Calculated properties

[HISS + transition-state theory with a kT/h prefactor] unsaturated bond on a Si atom bonded to three other Si atoms, close to the interface of HfO2 on Si(001), 0.7 Å into the Si from interface 2, the lower (001) face of Si against HfO2, total charge +1, reaction: Si-H → bare Si + H in a nearby bond (remark: one path at one site in one model; the atom ends bonded to another, not bare; the products have a lower arrangement; a carrier stays in the bands, so the reacting atoms have another charge; the same calculation in HSE06 missed its lab check): log10 of the ZPE-corrected reverse rate constant in s⁻¹ at 125 °C = 5.4, log10 of the ZPE-corrected reverse rate constant in s⁻¹ at 400 °C = 8.7
[transition-state theory on rev-vdW-DF2//r2SCAN+rVV10] TiN(100) (clean surface), TiI4 adsorbed, 1.16 nm² surface unit cell, gas-phase pressure of 10 Pa (remark: not checked against measurements): base-10 logarithm of the equilibrium fractional coverage of the intact adsorbate at 250 °C, without reactions = 0.0